{"compound": "Cd2HgS2Se", "space_group": "#156", "system": "(11-20) face, film thickness 8.5 Å", "method": "DFT-PBE", "computed E_g [eV]": 1.21}